Formula; Symmetry; System; Theory; Remark; Principal ¹⁷O hyperfine value (smallest in size) [MHz]; Principal ¹⁷O hyperfine value (middle in size) [MHz]; Principal ¹⁷O hyperfine value (largest in size) [MHz]; Core-polarization part of the isotropic ¹⁷O hyperfine coupling [MHz]
α-quartz SiO2; P3_221, #154; P_Si–As_Si, charge +1, spin 1/2, about C1 symmetry, nucleus: O with 1 P at 1.52 Å and 1 As at 2.01 Å, 2.01 Å from the atom with the most spin; DFT-HSE06; this charge is never the stable one; -127; -127; -239; 29.2
monoclinic HfO2; P2_1/c, #14; Ni_Hf, charge -2, spin 1, about C1 symmetry, nucleus: O with 1 Ni at 1.97 Å and 2 Hf at 1.97 to 2.06 Å, 1.97 Å from the atom with the most spin; DFT-HSE06; -; -19.2; -19.4; -34.2; 3.09
alpha-Al2O3; R-3c; Mg on Al's site, charge 0, spin 1/2, about C1 symmetry, nucleus: O with 3 Al at 1.81 to 1.93 Å and 1 Mg at 1.94 Å, 2.95 Å from the atom with the most spin; DFT-HSE06; -; 2.36; 2.39; -8.62; 2.82